When Cs2CdMnCl6 (cesium cadmium manganese chloride) (Fm-3m, No. 225) is calculated with r²SCAN+U+rVV10 shifted to the HSE06 gap, the direct optical absorption onset E_onset at 10 μm⁻¹ is 4.88 eV, the coefficient of direct absorption for 589 nm light is 0.00 per μm and the ideal solar cell efficiency for a 0.5 μm thick absorber with direct absorption only is 0.1 %.
When PbFeCl5 (lead iron chloride) (C2/c, No. 15) is calculated with r²SCAN+U+rVV10, the effective mass of electrons at an angle of 3° to the crystallographic a axis is 29 m0 and the me*[010] is 44 m0.
When Na2CeSb2S6 (C2/m, No. 12) is calculated with r²SCAN+rVV10, the b-axis hole effective mass is 0.61 m0, the hole eff. mass (9° from bc-plane normal) is 0.83 m0 and the effective mass of holes at 9° to the c-axis is 5.2 m0.
When ScMg4Pt5 intermetallic (P4/mmm, No. 123) is calculated with r2SCAN, the unscreened Drude plasma energy is 6.26 eV, the smallest principal value of unscreened ħω_p is 4.93 eV, the lowest-energy plasmon is 14.43 eV, the Q_LSP (−ε′/ε″) at 633 nm is 0.79, the solar absorptance of an opaque sample is 29 % and the visible light transmittance of a 10 nm film is 30 %.
When FeNiIr6 intermetallic (P4/mmm, No. 123) is calculated with r2SCAN, the mean net atomic charge of Fe from Bader analysis is 0.91 e, the mean net atomic charge of Ni from Bader analysis is 0.44 e and the mean net atomic charge of Ir from Bader analysis is -0.22 e.
When CoNi2Pd3 intermetallic (Pmmn, No. 59) is calculated with r2SCAN, the NN Ni–Pd separation is 2.57 Å and the NN Co–Pd separation is 2.58 Å.
We ran r²SCAN+rVV10 on Sr6As3N (P21/c, No. 14) and found that its number of 4s electrons per arsenic atom in filled states is 1.8, its DOS-weighted average of E − E_VBM over occupied As 4s states is -9.05 eV, its number of 4p electrons per arsenic atom in filled states is 4.9, its DOS-weighted average of E − E_VBM over occupied As 4p states is -0.98 eV, its number of 2p electrons per nitrogen atom in filled states is 4.9 and its DOS-weighted average of E − E_VBM over occupied N 2p states is -0.90 eV.
We ran r²SCAN+rVV10 on Cs2CdU3S8 (R3m) and found that its valence-band hole effective mass within the ab plane is 14 m0.
We ran r2SCAN on Ag4Al7 (Cm) and found that its N(EF) is 0.30 per eV per atom.
When cubic BaNbO3 is calculated with r2SCAN, the perceptual lightness L* is 49, the redness (a*) is 69, the yellowness (b*) is 34 and the chroma in the CIE L*a*b* colour space is 77.
When BaSeF (C2/m, No. 12) is calculated with r²SCAN+rVV10, the elastic stiffness constant C11 is 82.4 GPa, the elastic stiffness constant C12 is 29.3 GPa, the elastic stiffness constant C13 is 38.2 GPa, the elastic stiffness constant C22 is 92.3 GPa, the elastic stiffness constant C23 is 33.5 GPa and the elastic stiffness constant C33 is 55.6 GPa.
We ran r2SCAN on SrLaSi2 (Cmcm) and found that its bulk modulus B is 48 GPa.
We ran r2SCAN on Mg8PdSi2 (C2/m) and found that its Re εr at 633 nm wavelength is -0.68 and its imaginary relative permittivity (2nk) at 633 nm is 29.
We ran r2SCAN on MnPt (P4/mmm) and found that its Vzz(Mn) is -1.68 ×10²¹ V/m², its EFG asymmetry parameter η at the Mn site is 0.00, its absolute value of the nuclear quadrupole coupling constant of manganese is 13.4 MHz and its highest zero-field quadrupole resonance frequency of the Mn nuclei is 4.03 MHz.
We ran r²SCAN+U on Na3Ag3CuCl8 (C2/m) and found that its calculated Eg^dir is 0.50 eV.
When C5H4INO (P21/c, No. 14) is calculated with r²SCAN+rVV10, the formation energy is -0.09 eV atom⁻¹.
When Sr4Ce3PaN8 (strontium cerium protactinium nitride) (R-3m, No. 166) is calculated with r2SCAN, the Sr 4d contribution to N(EF) in states per eV per Sr atom is 0.17, the Ce 5d contribution to N(EF) in states per eV per Ce atom is 0.11, the Ce 4f contribution to N(EF) in states per eV per Ce atom is 2.55, the Pa 6d contribution to N(EF) in states per eV per Pa atom is 0.073, the Pa 5f contribution to N(EF) in states per eV per Pa atom is 0.12 and the N 2p contribution to N(EF) in states per eV per N atom is 0.012.
When Sc3HfZr4N8 (scandium hafnium zirconium nitride) (R-3m, No. 166) is calculated with r2SCAN, the ρλ product along the least favorable axis is 12.3 ×10⁻¹⁶ Ω m².
When Na3ScPu2Se6 (sodium scandium plutonium selenide) (C2/m, No. 12) is calculated with r²SCAN+rVV10, the net spin moment is 0.83 μB per atom.
We ran r2SCAN on Y3RuAl3Ge2 (yttrium ruthenium aluminum germanide) (P-62m, No. 189) and found that its optical absorption per unit volume of a small spherical particle in water between 400 and 700 nm is 9.2 μm²/μm³ and its optical absorption per unit volume of a small spherical particle in water between 700 and 1350 nm is 3.5 μm²/μm³.
When Y2PdGe (yttrium palladium germanide) (Amm2, No. 38) is calculated with r2SCAN, the absolute value of the nuclear quadrupole coupling constant of germanium is 7.12 MHz and the highest zero-field quadrupole resonance frequency of the Ge nuclei is 1.09 MHz.
When SrAgSn intermetallic (Pnma, No. 62) is calculated with r2SCAN, the mean imaginary part of the interband dielectric function from 800 to 2500 nm is 18.
We ran r2SCAN on Nb6MoNi intermetallic (I4/mmm, No. 139) and found that its mean net atomic charge of Nb from Bader analysis is 0.26 e, its mean net atomic charge of Mo from Bader analysis is -0.70 e and its mean net atomic charge of Ni from Bader analysis is -0.89 e.
We ran r2SCAN on SrRh2O4 (strontium rhodium oxide) (Pnma, No. 62) and found that its number of 4d electrons per rhodium atom in filled states is 7.3, its DOS-weighted average of E − E_VBM over occupied Rh 4d states is -2.68 eV, its number of 2p electrons per oxygen atom in filled states is 5.0 and its DOS-weighted average of E − E_VBM over occupied O 2p states is -4.56 eV.
When Sc4Ga3Sn intermetallic (Pmm2, No. 25) is calculated with r2SCAN, the mean net atomic charge of Sc from Bader analysis is 1.48 e, the mean net atomic charge of Ga from Bader analysis is -1.46 e and the mean net atomic charge of Sn from Bader analysis is -1.57 e.
We ran r2SCAN on TcAl12 intermetallic (Im-3, No. 204) and found that its Tc 4d contribution to N(EF) in states per eV per Tc atom is 0.34 and its Al 3p contribution to N(EF) in states per eV per Al atom is 0.14.
When C4H4N2S2 (P21/c, No. 14) is calculated with HSE06, the calculated Eg^dir is 3.37 eV and the calculated band gap with SOC is 3.28 eV.
We ran r²SCAN+rVV10 on C12H8N4O (Fdd2, No. 43) and found that its E_above_hull is 351 meV per atom, its energy of cohesion is 5.24 eV atom⁻¹ and its density ρ is 1.43 g/cc.
We ran r²SCAN+rVV10 on CmAt2 (R3m, No. 160) and found that its electron band mass is 1.60 m0.
When Ti5NiSb3 (titanium nickel antimonide) (P63/mcm, No. 193) is calculated with r2SCAN, the elastic stiffness constant C11 is 233 GPa, the elastic stiffness constant C12 is 94.7 GPa, the elastic stiffness constant C13 is 65.4 GPa, the elastic stiffness constant C33 is 249 GPa and the elastic stiffness constant C44 is 64.3 GPa.
When Tl6PbBr8 (R-3) is calculated with r²SCAN+rVV10, the valence-band hole effective mass within the ab plane is 1.4 m0 and the hole effective mass along [001] is 1.8 m0.
When C8H12CuN4O6V2 (P21/c, No. 14) is calculated with r²SCAN+rVV10, the depth of the opposite-spin VBM below the overall VBM is 0.12 eV and the width of the fully spin-polarized energy window above the CBM is 0.28 eV.